{"compound": "ScAu6In", "space_group": "C2/m", "method": "r2SCAN", "5p orbital population per In atom (occupied states)": 2.5, "In 5p-band center vs. EF (occupied states) [eV]": -4.10}
{"compound": "Ba3AlSi2", "space_group": "P21/c", "method": "r2SCAN", "5p orbital population per Ba atom (occupied states)": 6.0, "Ba 5p-band center vs. VBM (occupied states) [eV]": -13.93, "3p orbital population per Al atom (occupied states)": 2.4, "Al 3p-band center vs. VBM (occupied states) [eV]": -2.84, "3p orbital population per Si atom (occupied states)": 4.0, "Si 3p-band center vs. VBM (occupied states) [eV]": -1.18}
{"compound": "Re3S4Br", "space_group": "P21/c", "method": "r2SCAN", "5d orbital population per Re atom (occupied states)": 5.5, "Re 5d-band center vs. VBM (occupied states) [eV]": -3.04, "3p orbital population per S atom (occupied states)": 4.4, "S 3p-band center vs. VBM (occupied states) [eV]": -3.05, "4p orbital population per Br atom (occupied states)": 5.3, "Br 4p-band center vs. VBM (occupied states) [eV]": -2.75}
{"compound": "Ce3Ni6Si2", "space_group": "Im-3m", "method": "r2SCAN", "3p orbital population per Si atom (occupied states)": 3.0, "Si 3p-band center vs. EF (occupied states) [eV]": -3.34}